Computed values

r2SCAN meta-GGA predicts that MgMo2O4 (Fd-3m) (bands: r2scan) has an energy width W of the d bands nearest the Fermi level of 3.20 eV, a magnitude of the largest tight-binding hopping matrix element of the frontier d bands of 0.516 eV and an energy spread of the frontier d-orbital levels of 0.18 eV.